crystal, symmetry, case, method, remark, result, lab value
hexagonal Ag3Cd, P63/mmc, "[11-20] axis strained by +2%, remaining dimensions unchanged", GGA-PBEsol, -, average nearest-neighbour interatomic distance 2.897 Å; minimum distance from Cd to its nearest neighbors 2.915 Å; largest Cd–ligand distance in the first coordination shell 2.959 Å, -
hcp silver, -, initial structure: hcp, GGA-PBEsol, -, density of states within about 0.2 eV of the Fermi energy 0.290 states/eV per atom; total energy with respect to the P63/mmc structure 4.00 meV/atom, -
hexagonal magnesium sulfide, P63mc, ε_biax = +2% in the (0001) plane, B3LYP, -, calculated VBM–CBM gap 4.73 eV, -
rhombohedral Li16TaNbP8O, R3, "biaxially strained by +1.5% in the (0001) plane, cell otherwise fixed", HSE06@PBE, "doubtful: the k-points may have missed a band edge, or a crossing of bands", calculated VBM–CBM gap 2.52 eV, -
SbBN2, P3m1, -, GGA-PBEsol, -, ρ 6.266 g/cm³; average nearest-neighbour interatomic distance 1.735 Å; lattice parameter a 2.886 Å; unit cell dimension c 5.899 Å; mean Sb-site bond distance (CN = 4) 2.260 Å, -
tetragonal TlReS4, I41/amd, lattice fixed to that of CsReS4, PBE0@PBE, -, calculated VBM–CBM gap 2.58 eV, -
cubic Ni2ZnGe, Fm-3m, -, RPBE, -, density of states within about 0.2 eV of the Fermi energy 0.556 states/eV per atom; average vF 5.579 10⁵ m/s, -
DyLaNi2C4, Amm2, -, SevenNet-l3i5 (machine-learned potential), -, B0 146 GPa, -
In4Ga3As7, R3m, -3% biaxial strain in the (0001) plane, r²SCAN, doubtful: the gap is so narrow that the bands may be crossed or inverted, calculated minimum direct energy gap 0.144 eV, -
orthorhombic TaNbO5, Pmc21, ε_biax = +2.4% in the (010) plane, HSE06@PBE, -, calculated VBM–CBM gap 4.51 eV, -
orthorhombic Fe2CoPt2Ir3, Pmm2, ε_biax = -2% in the (010) plane, GGA-PBEsol, -, density of states within about 0.2 eV of the Fermi energy 1.126 states/eV per atom; spin polarization ratio near the Fermi energy 0.00 %; maximum spin magnetic moment on a single atom 2.775 μB; strain energy Es 14.85 meV/atom; direction-averaged in-plane stress σip (positive for tension) -9.071 GPa, -
trigonal InGaAlP3, P3m1, ε_biax = +1% in the (0001) plane, GGA-PBEsol, -, lattice parameter a 3.995 Å; unit cell dimension c 9.652 Å; ρ 3.789 g/cm³; average nearest-neighbour interatomic distance 2.390 Å; minimum distance from P to its nearest neighbors 2.347 Å; largest P–ligand distance in the first coordination shell 2.547 Å, -
orthorhombic FeNi3, Pmmm, -, GGA-PBE, -, net spin moment 1.14 μ_B/atom, "FeNi3 (Cu3Au type, Pm-3m): saturation moment per atom = 1.2 μB (ordered, approximate)"
RbCsPtI6, F-43m, -, PET-OMat-S (machine-learned potential), -, Voigt–Reuss–Hill shear modulus 4.17 GPa; polycrystalline Young's modulus (Hill) 10.85 GPa; elastic stiffness c11 12.72 GPa; elastic stiffness c12 7.36 GPa; elastic stiffness c44 5.60 GPa; ν (Hill average) 0.302, -
In3GaSe4, P3m1, -, PBE+D3(BJ), -, enthalpy of formation -0.49 eV atom⁻¹, -
Sr2RuSnO6, C2/m, -1% uniaxial strain along [100], GGA-PBEsol, -, largest Sn–ligand distance in the first coordination shell 2.067 Å; average strain perpendicular to the loading direction 0.328 %, -